{"formula": "F6GaLiTl2", "sg": "P-3m1, No. 164", "xc": "r2SCAN", "E_form [eV per atom]": -2.59}
{"formula": "yttrium nickelate (YNiO3)", "sg": "Pnma, No. 62", "case": "(1 0 0) facet, 8.2 Å thick", "xc": "HSE06", "remark": "doubtful: it includes the strain energy of another functional's geometry", "E_surf [J m⁻²]": 1.14}